DFT results

According to PBEsol+DMFT, potassium incorporated on the barium sublattice in BaYMnS₄ in P2₁/m (1 in 4) has a maximum dynamically screened moment of a d shell in the paramagnetic state of 3.508 μ_B and a largest instantaneous d-shell magnetic moment of 3.689 μ_B.
At the PBEsol+DMFT level, YFe₂Ge₂ in I4/mmm shows a maximum dynamically screened moment of a d shell in the paramagnetic state of 0.626 μ_B and a largest instantaneous d-shell magnetic moment of 1.836 μ_B.
At the PBEsol+DMFT level, a neutral rhodium monovacancy (site 2 of 2) in CrMnRh₆ in P6̄m2 (24-atom cell) shows a maximum dynamically screened moment of a d shell in the paramagnetic state of 3.566 μ_B and a largest instantaneous d-shell magnetic moment of 3.758 μ_B.
According to PBEsol+DMFT, MnFeIrAl in R3m has a maximum dynamically screened moment of a d shell in the paramagnetic state of 3.045 μ_B and a largest instantaneous d-shell magnetic moment of 3.317 μ_B.
At the PBEsol+DMFT level, magnesium incorporated on the molybdenum sublattice (site 1 of 2) in α-nickel molybdate in C2/m (1 in 4) shows a maximum dynamically screened moment of a d shell in the paramagnetic state of 1.798 μ_B and a largest instantaneous d-shell magnetic moment of 1.862 μ_B.
According to PBEsol+DMFT, Al substituting for Mn in HMnNiO3 in Cmc21 (1 in 4) has a maximum dynamically screened moment of a d shell in the paramagnetic state of 3.920 μ_B and a largest instantaneous d-shell magnetic moment of 3.999 μ_B.
According to PBEsol+DMFT, a neutral Al-on-Mo antisite (next to 9 Al and 3 Co) in Mo2CoAl9 in P1 (36-atom cell) has a maximum dynamically screened moment of a d shell in the paramagnetic state of 0.308 μ_B and a largest instantaneous d-shell magnetic moment of 1.758 μ_B.
According to PBEsol+DMFT, Fe₂CrCSn in P4/mmm has a maximum dynamically screened moment of a d shell in the paramagnetic state of 0.938 μ_B and a largest instantaneous d-shell magnetic moment of 2.104 μ_B.
According to PBEsol+DMFT, gallium incorporated on the cobalt sublattice in Sr₂CoGe₂O₇ in P4̄2₁m (1 in 4) has a maximum dynamically screened moment of a d shell in the paramagnetic state of 2.874 μ_B and a largest instantaneous d-shell magnetic moment of 2.898 μ_B.
According to PBEsol+DMFT, nitrogen incorporated on the carbon sublattice (next to 3 Ta and 3 Ti) in TaTi₂C₃ in P3̄m1 (1 in 12) has a maximum dynamically screened moment of a d shell in the paramagnetic state of 0.014 μ_B and a largest instantaneous d-shell magnetic moment of 1.506 μ_B.
At the PBEsol+DMFT level, Nb₅O₂ in I4/mmm shows a maximum dynamically screened moment of a d shell in the paramagnetic state of 0.124 μ_B, a largest instantaneous d-shell magnetic moment of 1.717 μ_B and a QP mass enhancement of 1.130.
According to PBEsol+DMFT, MnFeIr₂Co₂Ga₂ in P4̄m2 has a maximum dynamically screened moment of a d shell in the paramagnetic state of 3.506 μ_B and a largest instantaneous d-shell magnetic moment of 3.684 μ_B.